Computed values

GGA-PBE gives GeSi₂N₄ (Imma) a volume of 9.0 Å³ per atom.
r2SCAN+rVV10 gives WAs₂ (C2/m) a density of states within about 0.2 eV of the Fermi level of 0.379 states/eV per atom.
GGA-PBE predicts that Rb₂PtF₆ (P-3m1) ([11-20]–[1-100] shear strain: +2.25%) has a calculated smallest direct gap of 2.609 eV.
HSE06@PBE gives KZnF₃ fluoroperovskite a calculated band gap of 6.10 eV.
GGA-PBEsol predicts that Sn₂GeS₃ (P-3m1) has a volume of 22.0 Å³ per atom.
r²SCAN gives Sr2FeNbO6 (P4/mmm) a volume of 12.7 Å³ per atom.
LDA predicts that ordered HfS₀.₅SeTe₀.₅ (P3m1) has a density of states within about 0.2 eV of the Fermi level of 0.372 states/eV per atom.
MACE-MPA-0 (machine-learned potential) predicts that ordered In₀.₅Ga₀.₅AlO₃ (Cm) has a bulk modulus of 150 GPa.
vdW-DF2 gives MgSiNi₃ (Pm-3m) a density of states within about 0.2 eV of the Fermi level of 0.630 states/eV per atom.
MACE-MPA-0 (machine-learned potential) predicts that TaCo₆Ge₆ (P6/mmm) (-2% [1-100] uniaxial strain) has an energy relative to the unstrained cell of 3.779 meV/atom and a uniaxial stress, positive in tension of -4.699 GPa.
vdW-DF-cx gives 1T-PtSe₂ (under 2 GPa) a lowest optical phonon at the zone centre (negative if imaginary) of 172.4 cm⁻¹.
PBE+D3(BJ) gives TiMoSe₂Te₂ (P-6m2) (-1.6% equibiaxial strain in (0001)) a calculated band gap of 0.00 eV.
MACE-MPA-0 (machine-learned potential) predicts that TiWTe₈ (P422) (+2.4% equibiaxial strain in (001)) has a volume of 30.2 Å³ per atom.
MACE-MPA-0 (machine-learned potential) gives SrAl₂PbO₆ (P4/mmm) (remark: without LO-TO splitting) a highest zone-center phonon frequency of 576 cm⁻¹.
r²SCAN predicts that ordered In₀.₂₅Al₀.₇₅As (P2/m) has a volume of 19.5 Å³ per atom.
r²SCAN gives B2 MnNi (using the MnZn cell parameters) a net magnetic moment of 2.46 μB per atom.